CaPtAs (I41md), r2SCAN structure / HSE06 + Boltzmann transport with a constant relaxation time (remark: the same calculation in r2SCAN missed its lab check on Hall coefficients for a constant mean free path; a component's sign depends on the scattering that is assumed; so anisotropic that a polycrystal's value can lie far from the mean) / ordinary weak-field Hall coefficient at 295 K (negative if electron-like) (field along a): 5.67 ×10⁻¹⁰ m³/C / ordinary weak-field Hall coefficient at 295 K (negative if electron-like) (field along c): -0.174 ×10⁻¹⁰ m³/C / ordinary weak-field Hall coefficient at 295 K (negative if electron-like) (averaged over directions): 3.72 ×10⁻¹⁰ m³/C
TaRuSi (Ima2), r2SCAN structure, axes c < a < b / PBEsol + Boltzmann transport with a constant relaxation time (remark: the same calculation in r2SCAN missed its lab check on Hall coefficients for a constant mean free path; so anisotropic that a polycrystal's value can lie far from the mean) / ordinary weak-field Hall coefficient at 295 K (negative if electron-like) (field along a): -14.4 ×10⁻¹⁰ m³/C / ordinary weak-field Hall coefficient at 295 K (negative if electron-like) (field along b): -5.13 ×10⁻¹⁰ m³/C / ordinary weak-field Hall coefficient at 295 K (negative if electron-like) (field along c): 0.273 ×10⁻¹⁰ m³/C / ordinary weak-field Hall coefficient at 295 K (negative if electron-like) (averaged over directions): -6.42 ×10⁻¹⁰ m³/C
tetragonal intermetallic RbAu4In2 (I4/mcm, tetragonal), r2SCAN-optimized geometry / r²SCAN + Boltzmann transport with a constant mean free path (remark: this method missed its lab check; the mean Hall coefficient's sign depends on the scattering that is assumed; the bands' parts of the mean Hall coefficient nearly cancel, so unequal scattering could change even its sign; so anisotropic that a polycrystal's value can lie far from the mean) / ordinary weak-field Hall coefficient at 295 K (negative if electron-like) (field along a): -6.81 ×10⁻¹⁰ m³/C / ordinary weak-field Hall coefficient at 295 K (negative if electron-like) (field along c): -2.01 ×10⁻¹⁰ m³/C / ordinary weak-field Hall coefficient at 295 K (negative if electron-like) (averaged over directions): -5.21 ×10⁻¹⁰ m³/C
orthorhombic rhodium germanide Rh5Ge3 (Pbam, orthorhombic), after r2SCAN structural relaxation, unit cell with c < a < b / r²SCAN + Boltzmann transport with a constant relaxation time (remark: this method missed its lab check on Hall coefficients for a constant mean free path; a component's sign depends on the scattering that is assumed) / ordinary weak-field Hall coefficient at 295 K (negative if electron-like) (field along a): -0.801 ×10⁻¹⁰ m³/C / ordinary weak-field Hall coefficient at 295 K (negative if electron-like) (field along b): 2.39 ×10⁻¹⁰ m³/C / ordinary weak-field Hall coefficient at 295 K (negative if electron-like) (field along c): 0.091 ×10⁻¹⁰ m³/C / ordinary weak-field Hall coefficient at 295 K (negative if electron-like) (averaged over directions): 0.560 ×10⁻¹⁰ m³/C
orthorhombic niobium nickel telluride NbNiTe5 (Cmcm, orthorhombic), r2SCAN-relaxed structure, a < b < c / LAK + Boltzmann transport with a constant relaxation time (remark: the same calculation in r2SCAN missed its lab check on Hall coefficients for a constant mean free path; without dispersion, so weakly bound layers or chains may lie too far apart; a component's sign depends on the scattering that is assumed; so anisotropic that a polycrystal's value can lie far from the mean) / ordinary weak-field Hall coefficient at 295 K (negative if electron-like) (field along a): -29.1 ×10⁻¹⁰ m³/C / ordinary weak-field Hall coefficient at 295 K (negative if electron-like) (field along b): 5.11 ×10⁻¹⁰ m³/C / ordinary weak-field Hall coefficient at 295 K (negative if electron-like) (field along c): -1.02 ×10⁻¹⁰ m³/C / ordinary weak-field Hall coefficient at 295 K (negative if electron-like) (averaged over directions): -8.33 ×10⁻¹⁰ m³/C
orthorhombic niobium carbide Nb2C (Pnma, orthorhombic), crystal structure from r²SCAN, cell edges b, c, a in order of increasing length / PBEsol + Boltzmann transport with a constant relaxation time (remark: the same calculation in r2SCAN missed its lab check on Hall coefficients for a constant mean free path) / ordinary weak-field Hall coefficient at 295 K (negative if electron-like) (field along a): -13.8 ×10⁻¹⁰ m³/C / ordinary weak-field Hall coefficient at 295 K (negative if electron-like) (field along b): -50.5 ×10⁻¹⁰ m³/C / ordinary weak-field Hall coefficient at 295 K (negative if electron-like) (field along c): -17.2 ×10⁻¹⁰ m³/C / ordinary weak-field Hall coefficient at 295 K (negative if electron-like) (averaged over directions): -27.2 ×10⁻¹⁰ m³/C
orthorhombic intermetallic CaPdPb (Pnma, orthorhombic), geometry optimized at the r²SCAN level, axis convention b < a < c / PBEsol + Boltzmann transport with a constant relaxation time (remark: the same calculation in r2SCAN missed its lab check on Hall coefficients for a constant mean free path) / ordinary weak-field Hall coefficient at 295 K (negative if electron-like) (field along a): -0.161 ×10⁻¹⁰ m³/C / ordinary weak-field Hall coefficient at 295 K (negative if electron-like) (field along b): -4.41 ×10⁻¹⁰ m³/C / ordinary weak-field Hall coefficient at 295 K (negative if electron-like) (field along c): -3.97 ×10⁻¹⁰ m³/C / ordinary weak-field Hall coefficient at 295 K (negative if electron-like) (averaged over directions): -2.85 ×10⁻¹⁰ m³/C
hexagonal lanthanum palladium phosphide LaPdP (P63/mmc, hexagonal), r2SCAN-optimized geometry / PBEsol + Boltzmann transport with a constant mean free path (remark: the same calculation in r2SCAN missed its lab check; the mean Hall coefficient's sign depends on the scattering that is assumed; so anisotropic that a polycrystal's value can lie far from the mean) / ordinary weak-field Hall coefficient at 295 K (negative if electron-like) (field along a): -11.0 ×10⁻¹⁰ m³/C / ordinary weak-field Hall coefficient at 295 K (negative if electron-like) (field along c): -2.16 ×10⁻¹⁰ m³/C / ordinary weak-field Hall coefficient at 295 K (negative if electron-like) (averaged over directions): -8.04 ×10⁻¹⁰ m³/C
Ga (Cmce), r2SCAN structure, axes a < c < b / LAK + Boltzmann transport with a constant mean free path (remark: the same calculation in r2SCAN missed its lab check; a component's sign depends on the scattering that is assumed; so anisotropic that a polycrystal's value can lie far from the mean) / ordinary weak-field Hall coefficient at 295 K (negative if electron-like) (field along a): -0.473 ×10⁻¹⁰ m³/C / ordinary weak-field Hall coefficient at 295 K (negative if electron-like) (field along b): 3.27 ×10⁻¹⁰ m³/C / ordinary weak-field Hall coefficient at 295 K (negative if electron-like) (field along c): -7.47 ×10⁻¹⁰ m³/C / ordinary weak-field Hall coefficient at 295 K (negative if electron-like) (averaged over directions): -1.56 ×10⁻¹⁰ m³/C
tetragonal intermetallic RhHg2 (P4/mmm, tetragonal), r2SCAN-optimized geometry / r²SCAN with spin–orbit coupling + Boltzmann transport with a constant mean free path (remark: the same calculation in r2SCAN missed its lab check; a component's sign depends on the scattering that is assumed) / ordinary weak-field Hall coefficient at 295 K (negative if electron-like) (field along a): -2.20 ×10⁻¹⁰ m³/C / ordinary weak-field Hall coefficient at 295 K (negative if electron-like) (field along c): -0.235 ×10⁻¹⁰ m³/C / ordinary weak-field Hall coefficient at 295 K (negative if electron-like) (averaged over directions): -1.54 ×10⁻¹⁰ m³/C
tetragonal lanthanum iridium silicide LaIrSi3 (I4mm, tetragonal), r2SCAN-optimized geometry / PBEsol + Boltzmann transport with a constant relaxation time (remark: the same calculation in r2SCAN missed its lab check on Hall coefficients for a constant mean free path) / ordinary weak-field Hall coefficient at 295 K (negative if electron-like) (field along a): 0.538 ×10⁻¹⁰ m³/C / ordinary weak-field Hall coefficient at 295 K (negative if electron-like) (field along c): 3.82 ×10⁻¹⁰ m³/C / ordinary weak-field Hall coefficient at 295 K (negative if electron-like) (averaged over directions): 1.63 ×10⁻¹⁰ m³/C
Y6Pt13Ga4 (Im-3m), r2SCAN structure / r²SCAN with spin–orbit coupling + Boltzmann transport with a constant relaxation time (remark: the same calculation in r2SCAN missed its lab check on Hall coefficients for a constant mean free path; the mean Hall coefficient's sign depends on the scattering that is assumed) / ordinary weak-field Hall coefficient at 295 K (negative if electron-like): -9.55 ×10⁻¹⁰ m³/C